DFT results

Ta at the Σ19 (116)[1-10] symmetric tilt grain boundary in bcc Mo, most stable site, one solute atom per 0.61 nm² by r2SCAN -> shortest Ta-Mo distance from the solute 2.65 Å, Bader charge of the Ta solute 0.76 e, Voronoi volume of the Ta solute 20.1 Å³